First-principles data

1. LaNi2Al in P63/mmc: r²SCAN absolute value of eQV_zz/h at the nickel nucleus 23.2 MHz, frequency of the uppermost Ni NQR line 11.6 MHz, main component Vzz of the EFG tensor at Al 3.94 ×10²¹ V/m², asymmetry parameter of the electric field gradient at Al 0.00, absolute value of eQV_zz/h at the aluminum nucleus 14.0 MHz, frequency of the uppermost Al NQR line 4.19 MHz
2. Zn2Ga8Al in C2/m: r²SCAN absolute value of eQV_zz/h at the aluminum nucleus 1.94 MHz, frequency of the uppermost Al NQR line 0.549 MHz
3. BaBiNbO6 in P-31c: r²SCAN absolute value of eQV_zz/h at the bismuth nucleus 42.1 MHz, frequency of the uppermost Bi NQR line 7.02 MHz, main component Vzz of the EFG tensor at Nb 0.47 ×10²¹ V/m², asymmetry parameter of the electric field gradient at Nb 0.00, absolute value of eQV_zz/h at the niobium nucleus 3.64 MHz, frequency of the uppermost Nb NQR line 0.607 MHz
4. Bi6VO12 in R-3: r²SCAN absolute value of eQV_zz/h at the vanadium nucleus 0.433 MHz, frequency of the uppermost V NQR line 0.093 MHz
5. KLiNpBr5 in C2/c: r2SCAN+U absolute value of eQV_zz/h at the lithium nucleus 0.022 MHz, frequency of the uppermost Li NQR line 0.011 MHz
6. BiMnVO5 in P-1: r2SCAN+U absolute value of eQV_zz/h at the manganese nucleus 18.0 MHz, frequency of the uppermost Mn NQR line 5.34 MHz, main component Vzz of the EFG tensor at V 1.00 ×10²¹ V/m², asymmetry parameter of the electric field gradient at V 0.22, absolute value of eQV_zz/h at the vanadium nucleus 1.25 MHz, frequency of the uppermost V NQR line 0.267 MHz
7. K2NaTlBr6 in P21/c: r2SCAN+rVV10 absolute value of eQV_zz/h at the sodium nucleus 0.488 MHz, frequency of the uppermost Na NQR line 0.253 MHz, main component Vzz of the EFG tensor at Tl 3.31 ×10²¹ V/m², asymmetry parameter of the electric field gradient at Tl 0.62
8. CaAu10In in Pmmm: r²SCAN absolute value of eQV_zz/h at the indium nucleus 261 MHz, frequency of the uppermost In NQR line 43.1 MHz
9. K2LiMn(CO3)(PO4) in P21/m: r2SCAN+U absolute value of eQV_zz/h at the lithium nucleus 0.461 MHz, frequency of the uppermost Li NQR line 0.237 MHz, main component Vzz of the EFG tensor at Mn -0.95 ×10²¹ V/m², asymmetry parameter of the electric field gradient at Mn 0.35, absolute value of eQV_zz/h at the manganese nucleus 7.59 MHz, frequency of the uppermost Mn NQR line 2.22 MHz
10. K2NaAgSe2 in Ibam: r2SCAN+rVV10 absolute value of eQV_zz/h at the sodium nucleus 0.713 MHz, frequency of the uppermost Na NQR line 0.374 MHz, main component Vzz of the EFG tensor at Ag 0.83 ×10²¹ V/m², asymmetry parameter of the electric field gradient at Ag 0.30, main component Vzz of the EFG tensor at Se 10.7 ×10²¹ V/m², asymmetry parameter of the electric field gradient at Se 0.72
11. RbNaSnO3 in C2/c: r²SCAN absolute value of eQV_zz/h at the sodium nucleus 1.35 MHz, frequency of the uppermost Na NQR line 0.677 MHz, main component Vzz of the EFG tensor at Sn -9.72 ×10²¹ V/m², asymmetry parameter of the electric field gradient at Sn 0.71
12. Pt6ZnGa in P4/mmm: r²SCAN absolute value of eQV_zz/h at the gallium nucleus 0.696 MHz, frequency of the uppermost Ga NQR line 0.348 MHz
13. Ba2ZnGe3 in P63/mmc: r²SCAN absolute value of eQV_zz/h at the zinc nucleus 32.1 MHz, frequency of the uppermost Zn NQR line 9.63 MHz
14. HfZrRhCu in Amm2: r²SCAN absolute value of eQV_zz/h at the copper nucleus 23.9 MHz, frequency of the uppermost Cu NQR line 12.0 MHz
15. Sc5Bi2As in Pnma: r²SCAN absolute value of eQV_zz/h at the arsenic nucleus 30.4 MHz, frequency of the uppermost As NQR line 15.8 MHz
16. Zr5BiAs2 in I4/mcm: r²SCAN absolute value of eQV_zz/h at the arsenic nucleus 37.7 MHz, frequency of the uppermost As NQR line 19.6 MHz
17. MgPt6Bi in P4/mmm: r²SCAN absolute value of eQV_zz/h at the bismuth nucleus 118 MHz, frequency of the uppermost Bi NQR line 19.7 MHz
18. MnPd2Au in P4/mmm: r²SCAN absolute value of eQV_zz/h at the palladium nucleus 69.3 MHz, frequency of the uppermost Pd NQR line 20.7 MHz
19. Au5Ge2Sb2 in C2/m: r²SCAN absolute value of eQV_zz/h at the antimony nucleus 158 MHz, frequency of the uppermost Sb NQR line 47.0 MHz
20. C11H11ClFeSi in Cc: r2SCAN+rVV10 absolute value of eQV_zz/h at the chlorine nucleus 34.4 MHz, frequency of the uppermost Cl NQR line 17.2 MHz
21. Sc4InGeC2 in P-6m2: r²SCAN absolute value of eQV_zz/h at the germanium nucleus 128 MHz, frequency of the uppermost Ge NQR line 21.3 MHz, main component Vzz of the EFG tensor at C 0.47 ×10²¹ V/m², asymmetry parameter of the electric field gradient at C 0.00
22. CsLiF2 in C2/c: r²SCAN absolute value of eQV_zz/h at the lithium nucleus 0.099 MHz, frequency of the uppermost Li NQR line 0.050 MHz
23. CsNiVBr6 in C2: r2SCAN+U+rVV10 absolute value of eQV_zz/h at the nickel nucleus 3.22 MHz, frequency of the uppermost Ni NQR line 1.63 MHz, main component Vzz of the EFG tensor at V 6.47 ×10²¹ V/m², asymmetry parameter of the electric field gradient at V 0.84, absolute value of eQV_zz/h at the vanadium nucleus 8.14 MHz, frequency of the uppermost V NQR line 1.61 MHz
24. CaMn(HAsO4)2·2H2O in P-1: r2SCAN+U+rVV10 absolute value of eQV_zz/h at the manganese nucleus 21.7 MHz, frequency of the uppermost Mn NQR line 6.47 MHz
25. C14H12BClN2O2 in C2/m: r2SCAN+rVV10 absolute value of eQV_zz/h at the oxygen nucleus 5.85 MHz, frequency of the uppermost O NQR line 1.75 MHz, main component Vzz of the EFG tensor at N -8.24 ×10²¹ V/m², asymmetry parameter of the electric field gradient at N 0.18, absolute value of eQV_zz/h at the nitrogen nucleus 4.07 MHz, frequency of the uppermost N NQR line 3.24 MHz
26. SrMnGa3 in I-4m2: r²SCAN absolute value of eQV_zz/h at the manganese nucleus 24.7 MHz, frequency of the uppermost Mn NQR line 7.40 MHz
27. Sr2SbO2Se2 in C2/m: r²SCAN absolute value of eQV_zz/h at the antimony nucleus 166 MHz, frequency of the uppermost Sb NQR line 49.1 MHz, main component Vzz of the EFG tensor at O 7.12 ×10²¹ V/m², asymmetry parameter of the electric field gradient at O 0.09, absolute value of eQV_zz/h at the oxygen nucleus 4.41 MHz, frequency of the uppermost O NQR line 1.32 MHz
28. LaPd8Al4 in I4/mmm: r²SCAN absolute value of eQV_zz/h at the aluminum nucleus 6.42 MHz, frequency of the uppermost Al NQR line 1.93 MHz
29. Pb2CdO2F2 in C2/m: r2SCAN+rVV10 absolute value of eQV_zz/h at the oxygen nucleus 1.19 MHz, frequency of the uppermost O NQR line 0.348 MHz, main component Vzz of the EFG tensor at F -1.49 ×10²¹ V/m², asymmetry parameter of the electric field gradient at F 0.30
30. MgPd2Zn2 in P4/mbm: r²SCAN absolute value of eQV_zz/h at the palladium nucleus 81.0 MHz, frequency of the uppermost Pd NQR line 23.0 MHz, main component Vzz of the EFG tensor at Zn -3.56 ×10²¹ V/m², asymmetry parameter of the electric field gradient at Zn 0.31, absolute value of eQV_zz/h at the zinc nucleus 10.5 MHz, frequency of the uppermost Zn NQR line 3.09 MHz
31. SrNiZrS3 in Cmcm: r²SCAN absolute value of eQV_zz/h at the nickel nucleus 6.07 MHz, frequency of the uppermost Ni NQR line 3.42 MHz, main component Vzz of the EFG tensor at Zr -3.56 ×10²¹ V/m², asymmetry parameter of the electric field gradient at Zr 0.60, absolute value of eQV_zz/h at the zirconium nucleus 15.2 MHz, frequency of the uppermost Zr NQR line 4.29 MHz
32. Hf2ZrIrAu2Al3 in Amm2: r²SCAN absolute value of eQV_zz/h at the zirconium nucleus 20.1 MHz, frequency of the uppermost Zr NQR line 5.66 MHz